DFT results

| Formula | System | Functional | Remark | Energy of the atom in the second layer relative to the ninth layer [eV] | E_seg, 9th → 3rd layer, between dimer rows (negative if favorable) [eV] | Segregation energy from layer 9 to layer 3 (beneath a dimer row), negative if favorable [eV] | Segregation energy from layer 9 to layer 4 (between dimer rows), negative if favorable [eV] | Segregation energy to the 4th atomic layer from the 9th, under a dimer row (negative = energetically favored) [eV] | Energy change on moving the atom from the ninth to the sixth layer [eV] |
|---|---|---|---|---|---|---|---|---|---|
| Ge(001)-(2×1)-Cl surface | neutral Bi atom on Ge's site, 1.28 nm² cell | RPBE//r2SCAN+rVV10 | r2SCAN+rVV10 missed its lab check | -0.29 | -0.17 | -0.22 | -0.19 | -0.09 | -0.12 |